Q: What does r2SCAN+rVV10//rev-vdW-DF2 give for the elementary step MoO2F2* + * → MoOF2* + O* on Mo(111) (remark: this method puts whole depositions too far uphill)?
A: The reaction energy (each species adsorbed separately) is -0.02 eV.

Q: What does HSE06 on r2SCAN geometries give for an H atom (of a hydroxyl; nearest O at 0.971 and 2.21 Å; its O has Ga at 2.05 Å (which has 5 O), Zn at 2.09 Å (4 O), Zn at 2.30 Å (5 O)) at interstitial H (charge -1; as a hydroxyl; nearest metals Zn at 2.4 Å, Zn at 2.5 Å, Ga at 2.5 Å, Zn at 2.8 Å and In at 3.1 Å) in In-Ga-Zn oxide (amorphous, 1:3:2 metal atomic ratio) (remark: such values missed their lab check, which had only other elements; a learned potential made the glass; metals trap two of the electrons, and in HSE06 such forms are almost never as stable as charge +1; includes a lasting rearrangement of the glass)?
A: The quadrupole coupling C_Q of ²H is 0.284 MHz and the field-gradient asymmetry η is 0.04.

Q: What does r2SCAN ΔSCF on r2SCAN+rVV10 geometries give for a surface Hf atom (bonded to 3 O and 4 F, and to O of the adsorbate; 2.2 Å below the adsorbate-free surface's top heavy atom) beside intact adsorbed Mo(CO)6 on fluorinated monoclinic HfO2(-111) with a surface F density of 18.3 × 10¹⁴ cm⁻² (0.76 nm⁻² coverage) (remark: its lab check passed, but had no case like this; the surface is metastable, as it has a lower form; its calibration, in a metal, may not carry over; a bond of the surface opens; less sure, as electrons probably drifted into a level that the hole pulls down; less sure for a transition metal in a compound)?
A: The core-level Hf 4f7/2 binding energy (from the vacuum level of the adsorbate-free surface, calibrated to one measured line) is 24.70 eV.

Q: What does transition-state theory on HSE06-D3(BJ)//r2SCAN+rVV10 give for the reaction MoO2Cl* + H2 → MoHO2* + HCl on amorphous MoO3 with 4.1 OH per nm² (a model of molybdenum's native oxide), carrying the product of O-H* + MoO2Cl2 → O-MoO2Cl* + HCl (1.46 nm² cell, gas at 10 Pa) (remark: not checked against measurements; an approximate top, which may be no true saddle; one patch of a glass that a learned potential made; the precursor's own reaction is doubtful; with estimated vibrations)?
A: The log10 of the net rate per site in s⁻¹, ignoring competing reactions (150 °C) is -11.9, the log10 of the net rate per site in s⁻¹, ignoring competing reactions (250 °C) is -9.1, the log10 of the net rate per site in s⁻¹, ignoring competing reactions (350 °C) is -7.2 and the log10 of the net rate per site in s⁻¹, ignoring competing reactions (450 °C) is -5.8.

Q: What does ωB97M-V//ωB97X-D3(BJ) give for gaseous InHMeCl (name: chlorohydrido(methyl)indium)?
A: The root-mean-square radius of the extra electron's orbital in the relaxed anion is 2.1 Å.

Task: estimate the r2SCAN+rVV10 result for an individual copper atom adsorbed on Si(111) whose outermost atoms are each terminated by one hydrogen atom (remark: this method missed its lab check on barriers; the adatom is metastable, as it's lower once it enters or rearranges the surface).
Answer: hopping diffusion barrier in the easiest direction 0.087 eV

Q: What does r2SCAN+rVV10//rev-vdW-DF2 give for H2O adsorbed on Cl-precovered Rh(111) with 7.0 Cl atoms per nm² (1.01 nm² of surface per periodic cell) (remark: the same calculation in rev-vdW-DF2 missed its lab check on clean surfaces; the slab's lower magnetic state isn't used)?
A: The adsorption energy (negative if bound) is -0.75 eV and the change in adsorption energy from the clean surface (positive if weaker) is -0.11 eV.

Task: estimate the transition-state theory on optB88-vdW//r2SCAN+rVV10 result for MoCl5 adsorbed on bare TiN(100) surface (1.16 nm² supercell, gas pressure 10 Pa) (remark: not checked against measurements).
Answer: log10 of the equilibrium fractional coverage by the intact molecule, ignoring reactions (250 °C) 0.0

Task: estimate the ωB97M-V//ωB97X-D3(BJ) result for the gas-phase dissociation Ir(allyl)⁺ → Ir + allyl⁺ (remark: not checked against measurements; unsure, as CCSD(T) disagrees; includes a large, rough spin-orbit shift).
Answer: dissociation energy at 0 K 4.07 eV

Task: estimate the r2SCAN+rVV10 result for the band of the Hf-N stretch of NH2 bonded to Hf and N (mixed with the skeletal bend at NH bonded to Hf and N; one mode per cell) at the reacting site after the step O-HfCl3* + N2H4 → O-HfCl2(NHNH2)* + HCl (earlier: HfCl4 binds at O-H and loses Cl as HCl) on α-cristobalite SiO2(101) with 4.9 single silanols per nm² (1.6 nm² cell) (remark: not checked against measurements; the product may have lower forms; less sure, as it couples to atoms that were held).
Answer: infrared intensity (per cell, field normal to the surface) 20 km/mol

Q: What does scalar-relativistic LDA give for an isolated system of one neutral iron atom and one neutral thallium atom (lowest state found, referenced to the free atoms) (remark: not checked against measurements)?
A: The interaction energy (0.8 Å apart) is 455.4 eV and the interaction energy (0.9 Å apart) is 279.6 eV.

Q: What does a collision-limit estimate on CCSD(T)//PBE0-D3(BJ) give for the gas-phase reaction GeCl3(NHtBu) → GeCl3 + NHtBu (remark: not checked against measurements)?
A: The log10 of an upper bound on the high-pressure rate constant in s⁻¹ (200 °C) is -17.6, the log10 of an upper bound on the high-pressure rate constant in s⁻¹ (300 °C) is -11.0 and the log10 of an upper bound on the high-pressure rate constant in s⁻¹ (400 °C) is -6.4.